DFT results

Calculations on karrooite (magnesium dititanate) (sheared by +5.4% between the [010] and [100] axes) with GFN1-xTB (tight binding) yield a theoretical band gap of 1.81 eV. When unstrained MgTi2O5 (pseudobrookite, Cmcm) is measured, the band gap is 3.4 eV. With DFT-HSE06, we obtain for AlIn4N3P2 (#8) a theoretical band gap of 0.00 eV. Calculations on Mn3Ni5 (Cmmm) (+1% uniaxial strain along [010]) with SOGGA yield a theoretical band gap of 0.00 eV. With DFT-HSE06, we obtain for ordered La4PTe2Se0.5S0.5 (#12) a theoretical band gap of 0.00 eV. With LAK, we obtain for B3N (Cmmm) a theoretical band gap of 0.00 eV. With PBEsol+DMFT, we obtain for AgNiRhCl6 (P-31m) a theoretical band gap of 1.17 eV. Calculations on Mg2TeS5 (C2/c) with mTASK yield a theoretical band gap of 0.00 eV. Calculations on MgIn2Se4 (magnesium indium selenide) (#82) with DFT-HSE06 yield a theoretical band gap of 2.37 eV.